| Compound | Space group | Method | ΔE$_{f}$ [eV atom⁻¹] |
|---|---|---|---|
| CuAu$_{14}$In | Amm2 | r²SCAN | -0.03 |
| CaYRh$_{2}$In$_{4}$ | Amm2 | r²SCAN | -0.68 |
| CoRhAs | F-43m | r²SCAN | -0.21 |
| Sr$_{4}$Au$_{5}$Ge$_{3}$ | Cm | r²SCAN | -0.76 |
| TiNb$_{6}$In | Pm-3 | r²SCAN | -0.05 |
| LiCuMnCl$_{6}$ | P4$_{2}$nm | r2SCAN+U | -1.23 |
| AuZr$_{4}$S$_{8}$ | F-43m | r²SCAN | -1.58 |
| MnAlO(PO4) | P21/c | r2SCAN+U | -2.77 |
| ordered In$_{0.75}$Al$_{0.25}$ | R-3m | r²SCAN | 0.12 |
| TbBi$_{2}$O$_{4}$I | P4/mmm | r²SCAN | -2.10 |
| SrIr | P63/mmc | r2SCAN+rVV10 | -0.26 |
| C$_{15}$H$_{14}$BrNO$_{2}$ | P-1 | r2SCAN+rVV10 | -0.14 |
| Y$_{8}$CuSe$_{4}$S$_{3}$ | R-3m | r²SCAN | -1.91 |
| NaWF5 | C2/c | r2SCAN+U | -2.83 |
| Ca$_{11}$InP$_{9}$ | Iba2 | r²SCAN | -1.29 |
| Rb2CeAcTe4 | P2/m | r2SCAN+rVV10 | -1.71 |